Computed values

InGaZnO4 (amorphous, low density, 5.53 g/cm³), O atom (bonded to 2 In, 1 Ga and 1 Zn at 1.90 to 2.22 Å), undefected host, quenched structure no. 6 by LAK on r²SCAN geometries (remark: such values missed their lab check; a learned potential made the glass) → C_Q (e²qQ/h) of ¹⁷O 2.56 MHz
α-cristobalite SiO2(101) with 4.9 F per nm², ligand transfer F* + Si(CH3)4 → CH3* + SiF(CH3)3, which hands CH3 to a top Si atom (originally bonded to 3 O and 1 F), 1.63 nm² cell by transition-state theory on ωB97M-V//r²SCAN+rVV10 with a CCSD(T) cluster correction (remark: r2SCAN+rVV10 missed its lab check on barriers) → log10 of the rate coefficient in s⁻¹ for crossing the activation barrier from the adsorbed state, 150 °C -20.7, log10 of the rate coefficient in s⁻¹ for crossing the activation barrier from the adsorbed state, 250 °C -14.5, log10 of the rate coefficient in s⁻¹ for crossing the activation barrier from the adsorbed state, 350 °C -10.3